{"formula": "SrNiGa", "sg": "P4/nmm", "xc": "r²SCAN", "imaginary part of the dielectric constant due to interband transitions at 3 eV": 5.7, "imaginary part of the dielectric constant due to interband transitions at 5 eV": 3.3}
{"formula": "Ga5Al6", "sg": "C2/m", "xc": "r²SCAN", "imaginary part of the dielectric constant due to interband transitions at 0.5 eV": 261, "imaginary part of the dielectric constant due to interband transitions at 0.75 eV": 148, "imaginary part of the dielectric constant due to interband transitions at 1 eV": 95, "imaginary part of the dielectric constant due to interband transitions at 1.25 eV": 69, "imaginary part of the dielectric constant due to interband transitions at 1.5 eV": 47, "imaginary part of the dielectric constant due to interband transitions at 2 eV": 23}
{"formula": "Ni5Si2P3", "sg": "Pbca", "xc": "r²SCAN", "imaginary part of the dielectric constant due to interband transitions at 3 eV": 14, "imaginary part of the dielectric constant due to interband transitions at 5 eV": 12}
{"formula": "YSc2Rh9", "sg": "R-3m", "xc": "r²SCAN", "imaginary part of the dielectric constant due to interband transitions at 3 eV": 17, "imaginary part of the dielectric constant due to interband transitions at 5 eV": 8.3}
{"formula": "Zr3RhIrAuZn3", "sg": "P-6", "xc": "r²SCAN", "imaginary part of the dielectric constant due to interband transitions at 3 eV": 14, "imaginary part of the dielectric constant due to interband transitions at 5 eV": 10}
{"formula": "Ag3In4", "sg": "P6/mmm", "xc": "r²SCAN", "imaginary part of the dielectric constant due to interband transitions at 0.5 eV": 125, "imaginary part of the dielectric constant due to interband transitions at 0.75 eV": 92, "imaginary part of the dielectric constant due to interband transitions at 1 eV": 69, "imaginary part of the dielectric constant due to interband transitions at 1.25 eV": 34, "imaginary part of the dielectric constant due to interband transitions at 1.5 eV": 24, "imaginary part of the dielectric constant due to interband transitions at 2 eV": 13}
{"formula": "SrPtZn2Sn", "sg": "Imm2", "xc": "r²SCAN", "imaginary part of the dielectric constant due to interband transitions at 3 eV": 6.6, "imaginary part of the dielectric constant due to interband transitions at 5 eV": 4.9}
{"formula": "CaLa2Sn9", "sg": "P4/mmm", "xc": "r²SCAN", "imaginary part of the dielectric constant due to interband transitions at 0.5 eV": 79, "imaginary part of the dielectric constant due to interband transitions at 0.75 eV": 70, "imaginary part of the dielectric constant due to interband transitions at 1 eV": 67, "imaginary part of the dielectric constant due to interband transitions at 1.25 eV": 45, "imaginary part of the dielectric constant due to interband transitions at 1.5 eV": 35, "imaginary part of the dielectric constant due to interband transitions at 2 eV": 19}
{"formula": "CaLa3Zn2", "sg": "P4/mmm", "xc": "r²SCAN", "imaginary part of the dielectric constant due to interband transitions at 3 eV": 6.5, "imaginary part of the dielectric constant due to interband transitions at 5 eV": 5.5}
{"formula": "Ni7GaP2", "sg": "I4/mmm", "xc": "r²SCAN", "imaginary part of the dielectric constant due to interband transitions at 3 eV": 9.2, "imaginary part of the dielectric constant due to interband transitions at 5 eV": 6.2}
{"formula": "MnPtCu2", "sg": "P4/mmm", "xc": "r²SCAN", "imaginary part of the dielectric constant due to interband transitions at 3 eV": 13, "imaginary part of the dielectric constant due to interband transitions at 5 eV": 5.6}
{"formula": "Sr2Ag6GaAl", "sg": "C2/m", "xc": "r²SCAN", "imaginary part of the dielectric constant due to interband transitions at 3 eV": 4.5, "imaginary part of the dielectric constant due to interband transitions at 5 eV": 3.5}
{"formula": "HfZrZn17", "sg": "R3m", "xc": "r²SCAN", "imaginary part of the dielectric constant due to interband transitions at 0.5 eV": 60, "imaginary part of the dielectric constant due to interband transitions at 0.75 eV": 49, "imaginary part of the dielectric constant due to interband transitions at 1 eV": 37, "imaginary part of the dielectric constant due to interband transitions at 1.25 eV": 28, "imaginary part of the dielectric constant due to interband transitions at 1.5 eV": 27, "imaginary part of the dielectric constant due to interband transitions at 2 eV": 30}
{"formula": "CaMoRuP2", "sg": "I-4m2", "xc": "r²SCAN", "imaginary part of the dielectric constant due to interband transitions at 3 eV": 12, "imaginary part of the dielectric constant due to interband transitions at 5 eV": 8.5}
{"formula": "Ca2Ir3PdSn4", "sg": "P-4m2", "xc": "r²SCAN", "imaginary part of the dielectric constant due to interband transitions at 0.5 eV": 84, "imaginary part of the dielectric constant due to interband transitions at 0.75 eV": 61, "imaginary part of the dielectric constant due to interband transitions at 1 eV": 39, "imaginary part of the dielectric constant due to interband transitions at 1.25 eV": 34, "imaginary part of the dielectric constant due to interband transitions at 1.5 eV": 22, "imaginary part of the dielectric constant due to interband transitions at 2 eV": 10}
{"formula": "MgCoRhAl", "sg": "F-43m", "xc": "r²SCAN", "imaginary part of the dielectric constant due to interband transitions at 3 eV": 8.5, "imaginary part of the dielectric constant due to interband transitions at 5 eV": 7.5}